Computed values

crystal & space group & theory & remark & ΔE$_{mix}$ vs. Pnnm AgCNS and Pnnm AgCNTe [meV atom⁻¹] \\
\hline
Ag$_4$C$_4$N$_4$S$_3$Te & Pm & TPSS & doubtful: it includes the strain energy of another functional's geometry & 7.671 \\